Calculated properties

We ran PBEsol on orthorhombic lead(II) zirconate (PbZrO3) [Amm2] (-0.8% biaxial strain in the (001) plane) and found that its conduction-band effective mass is 0.34 m₀.